{"compound": "Zr_Al in CoAl(110) (top surface layer, Al/Co-terminated)", "method": "RPBE on rescaled rev-vdW-DF2 geometries", "remark": "the same calculation in rev-vdW-DF2 missed its lab check on pure metals", "E_sub (Zr replacing Al, solid Zr and Al as references) [eV]": -0.10, "ΔE_seg (this site minus the equivalent site at 4.1 Å depth) [eV]": -0.97}